DFT results

| formula | space group | case | functional | remark | result |
|---|---|---|---|---|---|
| trigonal Te | P3221 | neutral Te vacancy, under +1% of biaxial strain in the (0001) plane, 27-atom cell | PBEsol+D3(BJ) | doubtful | net spin magnetic moment per cell 0.010 μB |
| orthorhombic GaAl₅AsP₅ | Pmm2 | neutral P antisite on the Al site (next to 1 As and 3 P), simulation box of 24 atoms | DFT (r2SCAN) | doubtful | net spin magnetic moment per cell 0.078 μB |
| monoclinic hafnium oxide | - | neutral Hf vacancy, simulation box of 24 atoms | DFT (PBE) | - | net spin magnetic moment per cell 4 μB; largest atomic spin magnetic moment 0.751 μB |
| GaAl5N6 | P31m | C substituting for N (site 2 of 3), 16.7% C | DFT (LDA) | - | net spin magnetic moment per cell 0.989 μB; largest atomic spin magnetic moment 0.171 μB |
| β-potassium bismuth sulfide | - | neutral Bi vacancy, simulation box of 28 atoms | DFT (PBE) | - | net spin magnetic moment per cell 3 μB; largest atomic spin magnetic moment 0.134 μB |
| monoclinic In₂GaAl₂As₅ | Cm | neutral As antisite on the Al site (site 1 of 2), simulation box of 30 atoms | PW91 | - | net spin magnetic moment per cell 0.071 μB; largest atomic spin magnetic moment 0.008 μB |
| rutile titanium dioxide | P4₂/mnm | neutral Ti vacancy, simulation box of 24 atoms | DFT (PBEsol) | - | net spin magnetic moment per cell 3.999 μB; largest atomic spin magnetic moment 0.792 μB |
| Ge3SiO8 | C2 | neutral Ge vacancy (site 2 of 2), 24-atom cell | PBE+D3 | - | net spin magnetic moment per cell 3.999 μB; largest atomic spin magnetic moment 0.798 μB |
| monoclinic Si₅GeN₈ | Cc | C incorporated on the N sublattice (site 8 of 8), 1/16 substitution | AM05 | - | net spin magnetic moment per cell 1 μB; largest atomic spin magnetic moment 0.680 μB |
| tetragonal Zn₂SSe | P4̄m2 | Mn incorporated on the Zn sublattice, dopant: Mn, 25% | DFT (PBEsol) | - | net spin magnetic moment per cell 5 μB; largest atomic spin magnetic moment 4.069 μB |
| alpha-quartz silica | - | N incorporated on the O sublattice, 1/18 substitution | DFT (PBE) | - | net spin magnetic moment per cell 1 μB |
| Sn4S5Se3 | P3m1 | Ta substituting for Sn (site 2 of 4), 25% Ta | PBE+D3(BJ) | doubtful | net spin magnetic moment per cell 0.469 μB; largest atomic spin magnetic moment 0.299 μB |
| rutile tin dioxide | P4₂/mnm | neutral F interstitial, simulation box of 24 atoms | DFT (LDA) | - | net spin magnetic moment per cell 1 μB; largest atomic spin magnetic moment 0.316 μB |
| rhombohedral CrAsBr | R3m | neutral As antisite on the Br site (site 1 of 2), simulation box of 24 atoms | DFT (PBE) | doubtful: the moment doesn't fit the electron count, so bands are partly filled on this k-mesh | net spin magnetic moment per cell 15.63 μB; largest atomic spin magnetic moment 2.579 μB |
| monoclinic CdInAlO₄ | Cm | neutral Cd vacancy, -1.6% biaxial strain in the (112̄0) plane of the ordered structure, 28-atom supercell | PBEsol+D3(BJ) | - | net spin magnetic moment per cell 2 μB; largest atomic spin magnetic moment 0.400 μB |
| rhombohedral Zn₂HfSnO₆ | R3 | Ag incorporated on the Zn sublattice (site 1 of 2), dopant: Ag, 12.5% | DFT (PBE) | - | net spin magnetic moment per cell 1 μB; largest atomic spin magnetic moment 0.357 μB |